Computed values

[r2SCAN+rVV10 on r2SCAN geometries] Cu (Fm-3m), cleavage through a sheet of Bi on Cu sites in the (111) plane, 9.04 Bi per nm² or 1 per 2 primitive cells of the plane, neutral cell, cut between atomic planes 2.06 Å apart (remark: the same calculation in r2SCAN missed its lab check; the guests by themselves already part the crystal): change in relaxed work of separation per Bi atom (bulk-to-surface segregation energy, negative if embrittling) = -1.60 eV, relative change in relaxed W_sep vs. the pure crystal = -62.2 %